Simulation summary

HF in the presence of trifluoroacetic acid (TFA) at 210 °C and 7000 Pa was studied in B3LYP-D3(BJ) (remark: the pressure is the additive's, beside 1,000 Pa of HF), where its helper TS energy on nitride equals -0.45 eV.